Simulation summary

| crystal | space group | system | functional | net magnetic moment [μB/atom] |
|---|---|---|---|---|
| VCuOTe | P4/nmm | (001) biaxial strain, ε = +1% | PBE+U | 0.52 |